Calculated properties

| crystal | functional | remark | rate per path of hopping on the terrace (400 °C) [s⁻¹] |
|---|---|---|---|
| single nickel adatom at an A-type step, with its square microfacet, on Au(111) | transition-state theory on RPBE with r²SCAN+rVV10's prefactor | the same calculation in r2SCAN+rVV10 missed its lab check on barriers; only a scale, as the barrier is under 3 kT | 1.1e+11 |
| a single Rh adatom at an A step (with a square microfacet), with Sn in every second site of its edge, of Rh(111) | transition-state theory on PBEsol | the same calculation in r2SCAN+rVV10 missed its lab check on barriers; the added element's arrangement is assumed; the prefactor is assumed, and may be tenfold off; only a scale, as the barrier is under 3 kT | 3.9e+11 |